Simulation summary

## clean Ge(001)-2×1, reaction Si4H10(g) → Si2H5* + Si2H5* (dissociative adsorption; the two halves go to facing atoms of two dimer rows) at whichever two nearby dimer atoms give the lowest path (bare Ge and bare Ge), 2.56 nm² cell
r²SCAN+rVV10 results
Si–Ge bond distance in the final state (FS) for the shorter of the two new bonds: 2.38 Å
length of the longer of the two newly formed Si–Ge bonds in the product: 2.40 Å